First-principles data

When a Ga atom (neighbours O at 1.80, 1.88, 1.88 and 1.89 Å; nearest metal Ga at 2.90 Å; 2.35 Å from the defect) at an O vacancy holding two H (charge +1; as H2; the missing O was bonded to 2 In, 1 Ga and 1 Zn; nearest metals Zn at 2.3 Å, In at 2.3 Å, In at 2.5 Å, Ga at 2.5 Å and In at 3.3 Å) in amorphous 1:2:1 indium-gallium-zinc oxide is calculated with LAK on r2SCAN geometries (remark: a learned potential made the glass; this form is never the stable one in HSE06), the atomic s spin population ρs in the PAW sphere is 0.002 electrons, the α minus β p-electron population in the atom's PAW sphere is 0.002 electrons and the d-orbital spin population in the atom's PAW sphere is 0.004 electrons.
When an O atom (neighbours Ga at 1.85 Å (which has 3 O), Zn at 1.93 Å (4 O), In at 2.09 Å (6 O); 3.51 Å from the defect) at an O vacancy (charge +1; the missing O was bonded to 1 In, 1 Ga and 1 Zn; nearest metals Zn at 1.9 Å, Ga at 2.0 Å, In at 2.6 Å, Ga at 2.6 Å and In at 2.9 Å) in amorphous form of InGaZnO4 is calculated with r²SCAN (remark: a learned potential made the glass; it may ionize in a larger cell; this form is never the stable one in HSE06), the atomic s spin population ρs in the PAW sphere is 0.003 electrons and the α minus β p-electron population in the atom's PAW sphere is 0.054 electrons.
When an In atom (neighbours O at 2.08, 2.09, 2.10 and 2.18 Å; nearest metal Ga at 2.96 Å; 1.67 Å from the defect) with the most spin in its sphere at an O vacancy holding one H (charge 0; as H on metal; the missing O was bonded to 2 In and 2 Ga; nearest metals In at 1.7 Å, Zn at 1.8 Å, Ga at 2.2 Å, Ga at 3.2 Å and Ga at 3.6 Å) in amorphous 2:3:1 indium-gallium-zinc oxide is calculated with LAK on r2SCAN geometries (remark: a learned potential made the glass; it may ionize in a larger cell; this form is never the stable one in HSE06), the atomic s spin population ρs in the PAW sphere is 0.056 electrons, the α minus β p-electron population in the atom's PAW sphere is 0.065 electrons and the d-orbital spin population in the atom's PAW sphere is 0.017 electrons.
When an In atom (neighbours O at 2.09, 2.14, 2.15 and 2.23 Å; nearest metal In at 3.17 Å; 1.87 Å from the defect) with the most spin in its sphere at an O vacancy (charge +1; the missing O was bonded to 3 In; nearest metals In at 1.9 Å, In at 2.0 Å, In at 2.9 Å, In at 3.6 Å and In at 3.7 Å) in amorphous form of In2O3 is calculated with LAK on r2SCAN geometries (remark: a learned potential made the glass; it may ionize in a larger cell; this form is never the stable one in HSE06), the atomic s spin population ρs in the PAW sphere is 0.080 electrons, the α minus β p-electron population in the atom's PAW sphere is 0.055 electrons and the d-orbital spin population in the atom's PAW sphere is 0.004 electrons.
We ran HSE06 on r2SCAN geometries on an In atom (neighbours O at 2.07, 2.15, 2.21, 2.23 and 2.24 Å; nearest metal Zn at 3.16 Å; 5.44 Å from the defect) at an O vacancy (charge +1; the missing O was bonded to 1 In, 1 Ga and 1 Zn; nearest metals In at 2.3 Å, Zn at 2.3 Å, Ga at 2.6 Å, Zn at 3.2 Å and Ga at 3.6 Å) in amorphous 1:3:2 indium-gallium-zinc oxide (remark: a learned potential made the glass; it may ionize in a larger cell; this form is never the stable one in HSE06) and found that its atomic s spin population ρs in the PAW sphere is 0.003 electrons, its α minus β p-electron population in the atom's PAW sphere is 0.000 electrons and its d-orbital spin population in the atom's PAW sphere is 0.000 electrons.
When an In atom (neighbours O at 2.11, 2.13, 2.14, 2.14 and 2.33 Å; nearest metal Zn at 3.02 Å; 5.2 Å from the defect) at an O vacancy (charge +1; the missing O was bonded to 2 In and 1 Ga; nearest metals Ga at 1.6 Å, In at 2.0 Å, Zn at 3.2 Å, Zn at 3.3 Å and In at 3.3 Å) in amorphous 5:1:6 indium-gallium-zinc oxide is calculated with HSE06 on r2SCAN geometries (remark: a learned potential made the glass; this form is never the stable one in HSE06), the atomic s spin population ρs in the PAW sphere is 0.001 electrons, the α minus β p-electron population in the atom's PAW sphere is 0.001 electrons and the d-orbital spin population in the atom's PAW sphere is 0.001 electrons.
We ran r²SCAN on an In atom (neighbours O at 2.06, 2.19, 2.21 and 2.28 Å; nearest metal Zn at 2.79 Å; 1.96 Å from the defect) with the most spin in its sphere at an O vacancy (charge +1; the missing O was bonded to 2 In and 2 Zn; nearest metals In at 2.0 Å, Zn at 2.1 Å, In at 2.5 Å, Zn at 2.6 Å and Zn at 3.4 Å) in amorphous In-Zn oxide (In:Zn = 1:5) (remark: a learned potential made the glass; it may ionize in a larger cell; this form is never the stable one in HSE06) and found that its atomic s spin population ρs in the PAW sphere is 0.122 electrons, its α minus β p-electron population in the atom's PAW sphere is 0.070 electrons and its d-orbital spin population in the atom's PAW sphere is 0.002 electrons.
When an H atom (neighbours Ga at 1.56 Å (which has 3 O), Zn at 1.98 Å (4 O), Zn at 2.03 Å (4 O); nearest O at 2.36 and 2.45 Å) at an O vacancy holding one H (charge 0; as H on metal; the missing O was bonded to 2 Ga and 2 Zn; nearest metals Zn at 1.8 Å, Ga at 1.9 Å, Zn at 2.2 Å, Ga at 2.3 Å and Ga at 3.2 Å) in amorphous Ga-Zn oxide (Ga:Zn = 5:1) is calculated with r²SCAN (remark: a learned potential made the glass; this form is never the stable one in HSE06), the atomic s spin population ρs in the PAW sphere is 0.003 electrons.
We ran LAK on r2SCAN geometries on a Zn atom (neighbours O at 1.92, 1.95 and 2.00 Å; nearest metal Zn at 2.93 Å; 1.85 Å from the defect) at an O vacancy (charge +1; the missing O was bonded to 1 Ga and 3 Zn; nearest metals Ga at 1.8 Å, Zn at 1.9 Å, Zn at 2.1 Å, Zn at 2.6 Å and Zn at 3.3 Å) in amorphous 1:3:6 indium-gallium-zinc oxide (remark: a learned potential made the glass; this form is never the stable one in HSE06) and found that its atomic s spin population ρs in the PAW sphere is 0.029 electrons, its α minus β p-electron population in the atom's PAW sphere is 0.038 electrons and its d-orbital spin population in the atom's PAW sphere is 0.010 electrons.
We ran r²SCAN on an In atom (neighbours O at 2.08, 2.09, 2.14, 2.17, 2.21 and 2.34 Å; nearest metal Ga at 2.85 Å; 5.03 Å from the defect) at an O vacancy (charge +1; the missing O was bonded to 1 In and 3 Ga; nearest metals Ga at 1.8 Å, Ga at 1.8 Å, Ga at 2.3 Å, In at 2.8 Å and Ga at 3.1 Å) in amorphous indium gallium oxide with an atomic In:Ga ratio of 1:2 (remark: a learned potential made the glass; this form is never the stable one in HSE06) and found that its atomic s spin population ρs in the PAW sphere is 0.004 electrons, its α minus β p-electron population in the atom's PAW sphere is 0.001 electrons and its d-orbital spin population in the atom's PAW sphere is 0.001 electrons.
We ran LAK on r2SCAN geometries on an H atom (neighbours Ga at 1.71 Å (which has 3 O), Ga at 1.72 Å (4 O); nearest O at 2.50 and 2.54 Å) at an O vacancy holding one H (charge 0; as H on metal; the missing O was bonded to 3 Ga; nearest metals Ga at 1.7 Å, Ga at 1.9 Å, Ga at 2.2 Å, Zn at 3.1 Å and Ga at 3.1 Å) in amorphous gallium zinc oxide with an atomic Ga:Zn ratio of 2:1 (remark: a learned potential made the glass; this form is never the stable one in HSE06) and found that its atomic s spin population ρs in the PAW sphere is 0.034 electrons.
We ran HSE06 on r2SCAN geometries on an O atom (neighbours Ga at 1.90 Å (which has 3 O), Zn at 2.02 Å (4 O), In at 2.21 Å (6 O), In at 2.22 Å (6 O); 2.51 Å from the defect) at an O vacancy (charge +1; the missing O was bonded to 1 In and 2 Ga; nearest metals Ga at 1.8 Å, In at 2.0 Å, Ga at 2.2 Å, Zn at 3.4 Å and In at 3.6 Å) in amorphous 2:1:1 indium-gallium-zinc oxide (remark: a learned potential made the glass; this form is never the stable one in HSE06) and found that its atomic s spin population ρs in the PAW sphere is 0.005 electrons and its α minus β p-electron population in the atom's PAW sphere is 0.037 electrons.